First-principles data

r²SCAN gives a neutral Pt vacancy (site 2 of 3) in ZrPt5Zn4 (P4/mmm) (40-atom cell) a density of states within about 0.4 eV of the Fermi level of 0.354 states/eV per atom.
BEEF-vdW gives Zr<sub>2</sub>ZnIn(100) surface (I4/mmm, No. 139) (6.5 Å thin film) (remark: doubtful: it includes the strain energy of another functional's geometry) a surface energy of 1.44 J/m².
r2SCAN-L gives Co5Pd3 (I4/mmm) a density of states within about 0.4 eV of the Fermi level of 0.993 states/eV per atom, a spin polarisation near the Fermi level of -73.01 % and a largest spin moment on one atom of 1.864 μB.
r2SCAN+SOC predicts that Mo<sub>Zr</sub> (8-fold site) in Zr<sub>5</sub>Ge<sub>4</sub> (P6<sub>3</sub>/mcm, No. 193) (1 of 20 replaced) (remark: doubtful) has a substitution energy of 1.04 eV.